1. NaPb2NdTi4O12 in Pm: r2SCAN meta-GGA (remark: 4f moments left out) net magnetic moment 0.00 μB per atom
2. monoclinic YHf2Zr10C8O8 in No. 12: r2SCAN meta-GGA formation energy -2.11 eV per atom
3. CsGaSe2-mC16 in C2/c: the study of doping limits (r2SCAN+rVV10, against HSE06's band edges) p-type doping limit above the valence-band top -0.24 eV
4. monoclinic HfTi2Ni2 in No. 12, (10-1) surface, ISPIN = 1: r2SCAN meta-GGA work function 3.42 eV
5. Cs4Fe5Ge7O24 in P-1: r2SCAN+U shear modulus 16 GPa, Young's modulus 43 GPa
6. tetragonal FeCo2 in No. 123: r2SCAN meta-GGA bulk modulus 200 GPa
7. monoclinic Ti2W11Al5 in No. 10: r2SCAN meta-GGA formation energy -0.01 eV per atom
8. Cs2K2Ni3F10 in I4/mmm: r2SCAN+rVV10 shear modulus 30 GPa, Young's modulus 78 GPa